First-principles data

Compound	Symmetry	Case	Functional	Remark	Result	lab value
Al6CuRu2	C2/c, no. 15	-	r2SCAN	-	mean atomic volume 16 Å³/atom	-
TiSc3N2	P6_3/mmc, no. 194	at 6 GPa	r2SCAN	-	density of states within about 0.4 eV of the Fermi energy 0.633 states/eV per atom	-
TaS2	R-3m	-2% uniaxial strain along [11-20]	r²SCAN+D3(BJ)	-	unit-cell parameter c 18.17 Å; density 6.962 g/cm³; average nearest-neighbor distance 2.457 Å; distance from sulfur to the closest atom in its first coordination shell 2.457 Å; longest S bond length in the first coordination shell 2.467 Å; mean strain normal to the load axis 0.404 %	unstrained TaS2 (phase not stated): density = 6.86 g/cm³
ordered LaTa0.5Nb0.5O4	C2, no. 5	-	PBEsol	-	mean atomic volume 14 Å³/atom	-
KPH	P1, no. 1	uniaxially strained by -1.5% along [100]	PBEsol	-	a-axis lattice constant 4.812 Å; cell parameter along the b axis 5.641 Å; unit-cell parameter c 6.006 Å; density 1.662 g/cm³; average nearest-neighbor distance 1.856 Å; distance from potassium to the closest atom in its first coordination shell 2.631 Å	-
LaBa2SbO6	Fm-3m, no. 225	with the lattice vectors of Ba2DySbO6	HSE06	-	calculated smallest direct gap 6.151 eV	-
Pt6Fe5Mn	Cmmm, no. 65	with the lattice vectors of MnFe5Ni6	PBEsol	doubtful	bulk modulus B 435 GPa	-
ordered Sr0.25Ba0.75Au	P3m1, no. 156	with the lattice vectors of SrCa3Au4	r2SCAN	-	density of states within about 0.2 eV of the Fermi energy 0.616 states/eV per atom; G_VRH 9.64 GPa; E_VRH 25.83 GPa; C11 89.24 GPa; C12 68.44 GPa; C13 21.88 GPa	-